a layer of atomic N on the Si-terminated IrSi(011) surface, axes b < a < c, 5.1 N atoms/nm²; BEEF-vdW on rescaled rev-vdW-DF2 geometries (remark: the same calculation in rev-vdW-DF2 missed its lab check on pure metals; the layer reconstructs the surface, and other reconstructions may be lower; metastable, as a structure with two adatoms bonded lies lower); mean adsorption energy per N atom (N taken from gaseous NH3 minus 3/2 H2, negative if exothermic) 1.68 eV